Simulation summary

r2SCAN gives Sr$_2$Ag$_3$Zn$_4$Sn (space group P$\bar{4}$m2) a spectral reflectance R(λ) at 450 nm of 64 %, a spectral reflectance R(λ) at 550 nm of 73 %, a spectral reflectance R(λ) at 633 nm of 69 % and a spectral reflectance R(λ) at 650 nm of 68 %.
r2SCAN predicts that Ta2Co2Au (space group P4/mbm) has a spectral reflectance R(λ) at 450 nm of 52 %, a spectral reflectance R(λ) at 550 nm of 53 %, a spectral reflectance R(λ) at 633 nm of 50 % and a spectral reflectance R(λ) at 650 nm of 50 %.
r2SCAN gives UTaB4 (space group P6/mmm) a spectral reflectance R(λ) at 450 nm of 54 %, a spectral reflectance R(λ) at 550 nm of 55 %, a spectral reflectance R(λ) at 633 nm of 58 % and a spectral reflectance R(λ) at 650 nm of 58 %.
r2SCAN gives TaPt$_6$In (space group P4/mmm) a spectral reflectance R(λ) at 450 nm of 66 %, a spectral reflectance R(λ) at 550 nm of 59 %, a spectral reflectance R(λ) at 633 nm of 59 % and a spectral reflectance R(λ) at 650 nm of 59 %.
r2SCAN predicts that ScPt (space group Cmcm) has a spectral reflectance R(λ) at 450 nm of 43 %, a spectral reflectance R(λ) at 550 nm of 58 %, a spectral reflectance R(λ) at 633 nm of 60 % and a spectral reflectance R(λ) at 650 nm of 60 %.
r2SCAN gives Ta2V4W5 (space group P-1) a spectral reflectance R(λ) at 450 nm of 54 %, a spectral reflectance R(λ) at 550 nm of 55 %, a spectral reflectance R(λ) at 633 nm of 57 % and a spectral reflectance R(λ) at 650 nm of 58 %.
r2SCAN gives LaNiCu2Ga (space group Imm2) a spectral reflectance R(λ) at 450 nm of 57 %, a spectral reflectance R(λ) at 550 nm of 61 %, a spectral reflectance R(λ) at 633 nm of 65 % and a spectral reflectance R(λ) at 650 nm of 66 %.
r2SCAN predicts that BaSr$_2$Ag$_6$ (space group P6/mmm) has a spectral reflectance R(λ) at 450 nm of 58 %, a spectral reflectance R(λ) at 550 nm of 63 %, a spectral reflectance R(λ) at 633 nm of 61 % and a spectral reflectance R(λ) at 650 nm of 61 %.
r2SCAN gives MgPd2Zn10 (space group Fmmm) a spectral reflectance R(λ) at 450 nm of 71 %, a spectral reflectance R(λ) at 550 nm of 74 %, a spectral reflectance R(λ) at 633 nm of 76 % and a spectral reflectance R(λ) at 650 nm of 77 %.
r2SCAN predicts that YPt$_2$Al (space group P6$_3$/mmc) has a spectral reflectance R(λ) at 450 nm of 44 %, a spectral reflectance R(λ) at 550 nm of 48 %, a spectral reflectance R(λ) at 633 nm of 57 % and a spectral reflectance R(λ) at 650 nm of 59 %.
r2SCAN gives Ti$_4$TaRh$_3$ (space group P4/mmm) a spectral reflectance R(λ) at 450 nm of 48 %, a spectral reflectance R(λ) at 550 nm of 48 %, a spectral reflectance R(λ) at 633 nm of 50 % and a spectral reflectance R(λ) at 650 nm of 51 %.
r2SCAN gives Zr2CuSi2 (space group C2/m) a spectral reflectance R(λ) at 450 nm of 46 %, a spectral reflectance R(λ) at 550 nm of 49 %, a spectral reflectance R(λ) at 633 nm of 50 % and a spectral reflectance R(λ) at 650 nm of 50 %.
r2SCAN gives Sr$_8$Pd$_3$Pt$_2$ (space group Cmmm) a spectral reflectance R(λ) at 450 nm of 46 %, a spectral reflectance R(λ) at 550 nm of 57 %, a spectral reflectance R(λ) at 633 nm of 61 % and a spectral reflectance R(λ) at 650 nm of 61 %.
r2SCAN gives Pd4Cu4Zn (space group I4/mmm) a spectral reflectance R(λ) at 450 nm of 53 %, a spectral reflectance R(λ) at 550 nm of 60 %, a spectral reflectance R(λ) at 633 nm of 64 % and a spectral reflectance R(λ) at 650 nm of 64 %.
r2SCAN predicts that Mg$_2$ZnAl$_3$ (space group Cm) has a spectral reflectance R(λ) at 450 nm of 79 %, a spectral reflectance R(λ) at 550 nm of 76 %, a spectral reflectance R(λ) at 633 nm of 71 % and a spectral reflectance R(λ) at 650 nm of 70 %.
r2SCAN gives L21 Co$_2$ZrAl a spectral reflectance R(λ) at 450 nm of 49 %, a spectral reflectance R(λ) at 550 nm of 45 %, a spectral reflectance R(λ) at 633 nm of 45 % and a spectral reflectance R(λ) at 650 nm of 46 %.
r2SCAN gives Zn$_4$GaAl$_5$ (space group C2/m) a spectral reflectance R(λ) at 450 nm of 92 %, a spectral reflectance R(λ) at 550 nm of 92 %, a spectral reflectance R(λ) at 633 nm of 91 % and a spectral reflectance R(λ) at 650 nm of 91 %.
r2SCAN predicts that RbHg3F9 (space group P6/mmm) has a spectral reflectance R(λ) at 450 nm of 8 %, a spectral reflectance R(λ) at 550 nm of 22 %, a spectral reflectance R(λ) at 633 nm of 29 % and a spectral reflectance R(λ) at 650 nm of 30 %.
r2SCAN gives Zr$_2$ZnC (space group R$\bar{3}$m) a spectral reflectance R(λ) at 450 nm of 48 %, a spectral reflectance R(λ) at 550 nm of 37 %, a spectral reflectance R(λ) at 633 nm of 45 % and a spectral reflectance R(λ) at 650 nm of 45 %.
r2SCAN predicts that TaMo3B2C2 (space group Amm2) has a spectral reflectance R(λ) at 450 nm of 57 %, a spectral reflectance R(λ) at 550 nm of 57 %, a spectral reflectance R(λ) at 633 nm of 56 % and a spectral reflectance R(λ) at 650 nm of 56 %.
r2SCAN gives TiAlSb (space group I4/mmm) a spectral reflectance R(λ) at 450 nm of 45 %, a spectral reflectance R(λ) at 550 nm of 45 %, a spectral reflectance R(λ) at 633 nm of 46 % and a spectral reflectance R(λ) at 650 nm of 47 %.
r²SCAN+rVV10 gives Tl$_3$Pb$_2$BiSe$_6$ (space group C2/m) a spectral reflectance R(λ) at 450 nm of 48 %, a spectral reflectance R(λ) at 550 nm of 43 %, a spectral reflectance R(λ) at 633 nm of 35 % and a spectral reflectance R(λ) at 650 nm of 34 %.
r2SCAN gives Nb$_2$W$_6$Mo$_3$ (space group C2/m) a spectral reflectance R(λ) at 450 nm of 56 %, a spectral reflectance R(λ) at 550 nm of 58 %, a spectral reflectance R(λ) at 633 nm of 60 % and a spectral reflectance R(λ) at 650 nm of 61 %.
r2SCAN predicts that CaScZnGa (space group F$\bar{4}$3m) has a spectral reflectance R(λ) at 450 nm of 53 %, a spectral reflectance R(λ) at 550 nm of 51 %, a spectral reflectance R(λ) at 633 nm of 54 % and a spectral reflectance R(λ) at 650 nm of 53 %.
r2SCAN gives Hf$_2$TiNiCu$_2$Al$_3$ (space group Amm2) a spectral reflectance R(λ) at 450 nm of 50 %, a spectral reflectance R(λ) at 550 nm of 53 %, a spectral reflectance R(λ) at 633 nm of 55 % and a spectral reflectance R(λ) at 650 nm of 55 %.
r2SCAN predicts that Zr$_3$S (space group Cmcm) has a spectral reflectance R(λ) at 450 nm of 53 %, a spectral reflectance R(λ) at 550 nm of 54 %, a spectral reflectance R(λ) at 633 nm of 56 % and a spectral reflectance R(λ) at 650 nm of 56 %.
r2SCAN gives Sc6GaP2Se3 (space group C2/m) a spectral reflectance R(λ) at 450 nm of 32 %, a spectral reflectance R(λ) at 550 nm of 33 %, a spectral reflectance R(λ) at 633 nm of 37 % and a spectral reflectance R(λ) at 650 nm of 37 %.
r2SCAN predicts that Sc$_2$RuZn$_4$ (space group P4/nmm) has a spectral reflectance R(λ) at 450 nm of 56 %, a spectral reflectance R(λ) at 550 nm of 54 %, a spectral reflectance R(λ) at 633 nm of 56 % and a spectral reflectance R(λ) at 650 nm of 58 %.
r2SCAN predicts that LiCa4Ag3 (space group Pmm2) has a spectral reflectance R(λ) at 450 nm of 69 %, a spectral reflectance R(λ) at 550 nm of 74 %, a spectral reflectance R(λ) at 633 nm of 77 % and a spectral reflectance R(λ) at 650 nm of 78 %.
r2SCAN predicts that SrInSn$_4$ (space group F$\bar{4}$3m) has a spectral reflectance R(λ) at 450 nm of 75 %, a spectral reflectance R(λ) at 550 nm of 74 %, a spectral reflectance R(λ) at 633 nm of 76 % and a spectral reflectance R(λ) at 650 nm of 77 %.
r²SCAN+rVV10 predicts that Pt$_2$AuBi$_8$ (space group C2/m) has a spectral reflectance R(λ) at 450 nm of 66 %, a spectral reflectance R(λ) at 550 nm of 71 %, a spectral reflectance R(λ) at 633 nm of 72 % and a spectral reflectance R(λ) at 650 nm of 73 %.
r2SCAN predicts that Y$_4$Mg$_5$ (space group I4/mmm) has a spectral reflectance R(λ) at 450 nm of 58 %, a spectral reflectance R(λ) at 550 nm of 60 %, a spectral reflectance R(λ) at 633 nm of 62 % and a spectral reflectance R(λ) at 650 nm of 63 %.